First-principles data

Compound	Space group	System	Functional	Calculated Eg [eV]
tetragonal Cu4AgAl5	P4/mmm, tetragonal	+2.4% uniaxial strain along [110], other dimensions held	DFT-r2SCAN	0.00
hexagonal BaMgNH	P6_3mc, hexagonal	-	DD-r2SCANH	3.15
monoclinic BaSr2Cd3O6	C2, monoclinic	-	B3LYP	3.20
monoclinic Mg2Zn4Se5Te	Cm, monoclinic	-1% biaxial strain in the (100) plane	DFT-HSE06	2.04